DFT results

Formula & Symmetry & Case & Method & Remark & Result \\
\hline
perovskite SrTiO3 with 6 Ba for Sr in 8 formula units & - & one quasi-random cell, stress-free, space group Cm & PBEsol & not checked against measurements & frequency of the lowest optical mode at Γ in the 40-atom cell without LO-TO splitting 95 cm-1; maximum zone-center optical frequency ω$_{max}$ for the 40-atom cell excluding LO-TO splitting 784 cm-1 \\
amorphous InGaZnO$_4$ generated with a cooling rate of 3 K/ps & - & O atom (neighbours Zn at 2.13 Å (which has 4 O), In at 2.16 Å (5 O), In at 2.16 Å (4 O), In at 2.28 Å (5 O); 2.83 Å from the defect) at an O vacancy (charge +2; the missing O was bonded to 3 In; nearest metals In at 2.2 Å, In at 2.3 Å, In at 2.4 Å, Zn at 2.8 Å and Ga at 3.4 Å) & r2SCAN & such values missed their lab check; a learned potential made the glass; includes a lasting rearrangement of the glass & ¹⁷O NMR quadrupolar coupling parameter C_Q -3.30 MHz; EFG asymmetry parameter η 0.86 \\
bare C54-phase TiSi$_2$(001) & - & N atom (in N2; bonded to N) of reacted N2O (split into N2 (on Ti) and O (on Si and Ti)), adsorbate coverage of 0.64 per nm² & r2SCAN on r2SCAN+rVV10 geometries & the thin slab distorts; the surface is metastable, as it has a lower form; other products may be lower & Bader atomic charge q(N) in the electronic ground state 0.22 e; atoms-in-molecules (AIM) charge on N with the core vacancy present and its charge counted -0.68 e; Bader electrons gained by the adsorbate upon core-hole creation (overestimates the charge transfer) 1.12 \\
non-crystalline In-Zn oxide of metal composition In:Zn = 2:1 & - & In atom (bonded to 6 O at 2.07 to 2.52 Å), quenched sample no. 2, free of defects & r2SCAN & such values missed their lab check, which had only other elements; a learned potential made the glass & nuclear quadrupole interaction constant C_Q(¹¹⁵In) -277 MHz; EFG asymmetry parameter η 0.79 \\
fcc Cu Σ3(111)[1-10] symmetric tilt GB (coherent twin) with W solute & - & sitting substitutionally on Cu positions, solute excess counted as 1.51 solute atoms per nm² & r2SCAN & the solute's site lies off the boundary plane & min. W-Cu interatomic distance, d$_{min}$ 2.56 Å; Bader charge on the tungsten solute 0.59 e; expansion normal to the boundary relative to the clean boundary 0.04 Å \\
oxygen interstitial defect in amorphous In-Ga-Zn oxide of metal composition In:Ga:Zn = 3:1:1 & - & site where it relaxes to a peroxide ion in the 0 charge state, with one O coordinated to In at 2.11 and 2.11 Å and the other to Zn at 2.06 Å and In at 2.15 Å & HSE06 & a learned potential made the glass; not checked against measurements, and a related check on crystals missed; a single hole may be bound too weakly; one site in one model; a lower form of another sort isn't counted & acceptor level (0/−1) below E$_c$ 0.09 eV; double acceptor level (−1/−2) below E$_c$ 1.51 eV; acceptor level (0/−1) above E$_v$ 2.12 eV; double acceptor level (−1/−2) above E$_v$ 0.71 eV \\
coincidence interface of Rh(111) with O-terminated α-quartz SiO2(0001) & - & domain-matched at 13:4 surface unit cells, 13.9° twist, SiO$_2$ carrying strains of -1.5% and -1.5% & RPBE & not checked against measurements; an idealized interface; the bare oxygen-rich face may have a lower form; its electronic or magnetic state is unsure; the clean interface may be only metastable & energy per unit area to cleave the Rh just behind its interfacial layer 3.96 J m-2 \\
an isolated pair of neutral H and Sr atoms & - & lowest electronic state found, relative to the separate atoms & scalar-relativistic CCSD(T) & not checked against measurements & interaction energy at a separation of 0.05 Å 7320.8 eV; interaction energy at a separation of 0.07 Å 4588.7 eV; interaction energy at a separation of 0.1 Å 2695.7 eV; interaction energy at a separation of 0.125 Å 1879.4 eV; interaction energy at a separation of 0.15 Å 1367.5 eV; interaction energy at a separation of 0.2 Å 790.2 eV \\
rearranged form of bare monoclinic HfO2(001) & - & recoil ejection of O from the surface, kick along the outward normal to the O atom, which has 2 O-Hf bonds to the surface and is outermost, 1.06 nm² cell at 0 K, one trajectory after a recoil of 10.43 eV & r2SCAN molecular dynamics & - & ΔE$_{pot}$ at 68.89 fs 9.57 eV \\
pristine Mo(110) & - & reaction MoO2(acac)2 → C10H13MoO6* + H* (by C-H scission; MoO2(acac)2 = bis(acetylacetonato)dioxomolybdenum) at a full inhibitor layer of acetic acid (bound by AcOH → C2H3O* + O* + ½ H2; 3.9 per nm²), at a gas pressure of 10 Pa, in a 1.54 nm² simulation cell & transition-state theory on rev-vdW-DF2//r2SCAN+rVV10 & not checked against measurements; assumes that the H is carried off; with estimated vibrations & log10 of the net rate per site in s⁻¹ at 150 °C, for this reaction in the absence of competing ones -24.5; log10 of the net rate per site in s⁻¹ at 250 °C, for this reaction in the absence of competing ones -17.3; log10 of the net rate per site in s⁻¹ at 350 °C, for this reaction in the absence of competing ones -12.4 \\
reaction RuCp2(g) + 25/3 O3(g) → Ru(s) + 10 CO2(g) + 5 H2O(g) & - & - & ωB97M-V with measured sublimation enthalpies & this method missed its lab check & reaction enthalpy ΔH at T = 298 K -70.48 eV \\
isolated neutral Li–Rh diatomic system & - & lowest electronic state found, relative to the separated-atom limit & scalar-relativistic MP2 & not checked against measurements & interaction energy at a separation of 1.4 Å 1.237 eV; interaction energy at a separation of 1.5 Å 0.240 eV; interaction energy at a separation of 1.6 Å -0.254 eV; interaction energy at a separation of 1.8 Å -1.013 eV; interaction energy at a separation of 2 Å -1.671 eV \\
gas-phase dissociation Al2Cl6⁺ → AlCl3⁺ + AlCl3 & - & - & ωB97M-V//ωB97X-D3(BJ) & not checked against measurements & reaction energy for dissociation at 0 K 1.81 eV \\
gallium dangling bond back-bonded to three nitrogen atoms near the interface of SiO$_2$ on polar GaN faces & - & 0.7 Å into the GaN from interface 1, the Ga face, (0001), of GaN against SiO2, total charge 0, reaction: Ga• + H2 → Ga-H + H & r2SCAN & one path at one site in one model; the released atom ends up bonded, not free; only H's modes are counted; not checked against measurements & ZPE(TS) − ZPE(initial state), H isotope -0.101 eV; zero-point correction to the forward migration or reaction barrier for ²H -0.071 eV; zero-point vibrational energy correction to the reverse activation barrier, ordinary hydrogen (¹H) -0.124 eV; zero-point vibrational energy correction to the reverse activation barrier, deuterium isotope -0.088 eV; zero-point vibrational energy (ZPVE) correction to the energy of reaction, with H 0.023 eV; ZPE correction to the reaction energy (D) 0.016 eV \\
the gas-phase dissociative electron attachment e⁻ + SiH3(OH) → SiH2(OH)⁻ + H & - & - & PBE0-D3(BJ)//ωB97X-D3(BJ) & not checked against measurements & thermochemical threshold at 0 K 2.65 eV \\
wurtzite GaN with Sc on 50% of the cation sites & - & (0001) film at +3% biaxial strain, one quasi-random Ga24Sc24N48 cell & r2SCAN & the same calculation in r2SCAN+rVV10 missed its lab check & electronic dielectric constant in the basal plane 6.06; optical dielectric constant along the c-axis 6.35 \\
amorphous In-Ga-Zn oxide (In:Ga:Zn = 3:1:2) & - & O atom (bonded to 2 In and 1 Ga; 2.71 Å from the defect) at an O vacancy holding two H (charge 0; as two H on metals; the missing O was bonded to 2 In and 1 Ga; nearest metals In at 1.8 Å, Ga at 2.1 Å, In at 2.4 Å, Ga at 3.1 Å and Zn at 3.4 Å) & LAK on r2SCAN geometries & such values missed their lab check; a learned potential made the glass; includes a lasting rearrangement of the glass & ¹⁷O NMR quadrupolar coupling parameter C_Q 5.09 MHz \\
wurtzite GaN & - & Al$_\text{Ga}$, direction-averaged, at a neutral defect density of 1e20 cm^-3 & HSE06 (partly with r2SCAN force constants) + T-matrix and Boltzmann transport & the same calculation in r2SCAN missed its lab check & lattice thermal conductivity (LTC) at T = 200 K 290 W m⁻¹ K⁻¹; lattice thermal conductivity (LTC) at T = 400 K 129 W m⁻¹ K⁻¹; lattice thermal conductivity (LTC) at T = 600 K 84.8 W m⁻¹ K⁻¹ \\
SiO2 & P3121 & α-quartz structure, in tension along [10-10], other stresses relaxed & PBEsol & past the peak, where the crystal may have given way & tensile stress (true) at 42.5% extension 65.1 GPa \\
wurtzite GaN co-doped with Zn (16.7% of cation sites) and Sn (16.7% of cation sites) & - & fully relaxed, single Ga$_{32}$Zn$_8$Sn$_8$N$_{48}$ SQS & HSE06 & this method missed its lab check & calculated energy band gap (counting any defect levels) 1.6 eV \\
MoP$_4$ & No. 15 & after r2SCAN structural relaxation, unit cell with a < c < b & PBEsol + Boltzmann transport with a constant relaxation time & the same calculation in r2SCAN missed its lab check on Hall coefficients for a constant mean free path; a component's sign depends on the scattering that is assumed & orientationally averaged weak-field ordinary Hall coefficient at 295 K -4.48 ×10⁻¹⁰ m³/C \\
amorphous phase of Al$_2$SiO$_5$ & - & reaction Si-O + H2O → Si-OH + H-O of one molecule with one Si-O bond, attack on Si with 4 O ligands, at one bond of length 1.61 Å selected for a low TS, leaving O attached to 1 Si and 1 Al at 122° relative to the bond & PBE0-D3(BJ) on r2SCAN+rVV10 geometries & barely checked against measurements; a learned potential made the glass; other bonds change too; probably about 0.2 eV too low, to judge by coupled cluster on molecules; the search is unsure in glasses with a metal; includes the molecule's move from another atom, where it may react more easily; the attacked bond doesn't fully break & activation energy relative to the molecule's lowest-energy state next to the bond 0.34 eV \\
cleavage of the AlCl(NCO)–Cl bond in gas-phase AlCl2(NCO) & - & - & r2SCAN-D4//ωB97X-D3(BJ) & not checked against measurements & energy required to break the bond at T = 0 K 4.93 eV \\
amorphous 4:1:1 indium-gallium-zinc oxide & - & In atom (bonded to 6 O at 2.13 to 2.24 Å), quenched sample no. 3, free of defects & HSE06 on r2SCAN geometries & such values missed their lab check, which had only other elements; a learned potential made the glass; the sign means little, as η is near 1 & nuclear quadrupole interaction constant C_Q(¹¹⁵In) -69 MHz \\